Computed values

We ran r2SCAN+rVV10 on barium molybdate in I41/amd, no. 141 and found that its electron effective mass is 1.08 m₀.
We ran r²SCAN on Mn5Ga2Ge in I-4m2, no. 119 ((001)-plane biaxial strain: +1%) (remark: not the ground state) and found that its net magnetization is 0.00 μB per atom.
We ran rSCAN on Mn2Au3 in I4/mmm, no. 139 ((001)-plane biaxial strain: +2%) and found that its mean atomic volume is 16.9 A^3/atom.
When antimony pentoxide in C2/c, no. 15 is calculated with GGA-PBEsol, the ΔHf is -1.29 eV per atom. Experiment gives it a formation enthalpy of -232 kcal/mol (298 K).
We ran MACE-MPA-0 (machine-learned potential) on WRhCoCu in F-43m, no. 216 (remark: without LO-TO splitting) and found that its highest optical phonon frequency at Γ is 196 cm^-1.
When CaLa2Ag6 in P6/mmm, no. 191 (-2.4% [11-20] uniaxial strain, lateral dimensions fixed) is calculated with HSE06, the density of electronic states g(E) within roughly 0.2 eV on either side of the Fermi level is 0.596 states/eV per atom, the strain-induced change in total energy is 3.657 meV per atom and the σ (uniaxial, tension positive) is -2.119 GPa.
We ran r²SCAN on YSc4BN6 in P2/m, no. 10 and found that its average distance from the B site to its 6 nearest neighbors is 2.211 angstrom.
When n = 3 Ruddlesden–Popper Sr4Ti3O10 is calculated with WC, the calculated smallest direct gap is 2.145 eV.
We ran GGA-PBEsol on WAu4 in I4/m (+1% uniaxial strain along [100]) and found that its mean atomic volume is 16.8 A^3/atom.
We ran HSE06 on Ag2Li2TiS4 in I-42m, no. 121 and found that its ΔHf is -1.01 eV per atom.
When Co7Sn in Fm-3m is calculated with MACE-MPA-0 (machine-learned potential) (remark: without LO-TO splitting), the highest optical phonon frequency at Γ is 288 cm^-1.
When NaBaCdBi in P4/nmm is calculated with r²SCAN, the calculated band gap is 0.00 eV.
We ran GGA-PBEsol on CaNbO2 in R-3m and found that its crystallographic density Dx is 5.942 g/cm3, its average nearest-neighbor distance is 2.262 angstrom, its lattice constant a is 3.074 angstrom, its unit cell dimension c is 16.91 angstrom and its average distance from the Nb site to its 6 nearest neighbors is 2.260 angstrom.
We ran SCAN+rVV10 on MgPtGa in P63/mmc, no. 194 and found that its ΔHf is -0.85 eV per atom.
We ran GGA-PBEsol on Pb4MnSe4Te in I-4, no. 82 (remark: without LO-TO splitting) and found that its highest optical phonon frequency at Γ is 207 cm^-1.
We ran DSH on SiCl2F3I in Cmce and found that its calculated smallest direct gap is 5.739 eV.
When InGa6N4As3 in R3m, no. 160 ((0001)-plane biaxial strain: +0.5%) is calculated with MACE-MPA-0 (machine-learned potential), the mean atomic volume is 17.2 A^3/atom.
We ran GGA-PBEsol on SrGe2Te3 in Immm, no. 71 and found that its mean atomic volume is 29.6 A^3/atom.
When Cd2HgZnS4 in Cm, no. 8 is calculated with GGA-PBEsol, the mean atomic volume is 23.4 A^3/atom.
When tantalum phosphide in Cmcm, no. 63 ((001)-plane biaxial strain: +2%) is calculated with SevenNet-0 (machine-learned potential) (remark: doubtful: it relaxed to a cell whose proportions differ from the given one's by over 8%), the mean atomic volume is 15.5 A^3/atom.
When Pt6NiBi in P4/mmm, no. 123 is calculated with GGA-PBEsol, the crystallographic density Dx is 19.04 g/cm3, the average nearest-neighbor distance is 2.719 angstrom, the lattice constant a is 3.946 angstrom, the unit cell dimension c is 8.057 angstrom and the average distance from the Pt site to its 12 nearest neighbors is 2.811 angstrom.
When Ti4FeAl5 in P4/mmm is calculated with r²SCAN, the density of electronic states g(E) within roughly 0.2 eV on either side of the Fermi level is 0.755 states/eV per atom.
When Ni2InSn3 in P-4m2, no. 115 is calculated with r²SCAN, the crystallographic density Dx is 8.234 g/cm3 and the average nearest-neighbor distance is 2.676 angstrom.
We ran BLYP on Cu7Ag in P-6m2, no. 187 and found that its density of electronic states g(E) within roughly 0.2 eV on either side of the Fermi level is 0.325 states/eV per atom.